Relaxed structures from a DFT study of the aqueous half-reaction [Ir(NH3)4(H2O)2]⁴⁺ + e⁻ ⇌ [Ir(NH3)4(H2O)2]³⁺

They can include metastable forms and fragments. Learned potentials proposed many of the starting structures.

A dissolved species with 12 outer waters (40 H, 1 Ir, 4 N and 14 O atoms, charge +4, doublet), relaxed in B3LYP-D4 in a continuum of water:
59
pbc="F F F"
Ir -0.911 0.041 0.126
N -2.844 0.721 -0.095
H -2.94 1.69 0.264
H -3.096 0.733 -1.09
H -3.527 0.127 0.406
N -0.971 0.668 2.096
H -1.931 0.718 2.485
H -0.566 1.614 2.236
H -0.449 0.01 2.683
N -1.618 -1.832 0.767
H -0.916 -2.341 1.318
H -2.475 -1.732 1.334
H -1.857 -2.43 -0.03
N -0.239 1.919 -0.534
H -0.953 2.647 -0.423
H 0.016 1.892 -1.53
H 0.588 2.255 -0.024
O -0.932 -0.598 -1.767
O 0.953 -0.549 0.443
H 1.799 0.027 0.28
H -0.669 -1.597 -1.938
H 1.148 -1.451 0.877
H -0.44 -0.011 -2.446
O 3.004 0.842 -0.053
H 3.105 0.654 -1.026
H 3.803 0.492 0.373
O -0.148 -2.939 -2.211
H 0.83 -2.873 -2.038
H -0.486 -3.599 -1.586
O 2.158 3.308 0.899
H 2.585 2.492 0.553
H 2.395 4.011 0.276
O -3.651 1.438 3.107
H -3.691 1.759 4.02
H -3.474 2.227 2.542
O 2.913 0.037 -2.609
H 2.811 -0.929 -2.402
H 3.665 0.105 -3.217
O 0.453 0.944 -3.264
H 0.277 0.996 -4.216
H 1.39 0.632 -3.158
O 2.488 -2.534 -1.818
H 2.715 -2.562 -0.875
H 3.066 -3.212 -2.255
O -0.186 3.445 2.342
H -0.046 3.84 3.215
H 0.683 3.489 1.878
O -2.749 3.305 1.277
H -1.845 3.515 1.607
H -3.162 4.155 1.06
O -4.169 -0.958 1.893
H -5.071 -1.306 1.955
H -4.142 -0.154 2.459
O 4.011 -4.345 -3.145
H 4.963 -4.283 -2.966
H 3.788 -5.27 -2.953
O 1.215 -2.843 1.544
H 1.599 -3.538 0.984
H 1.729 -2.861 2.368
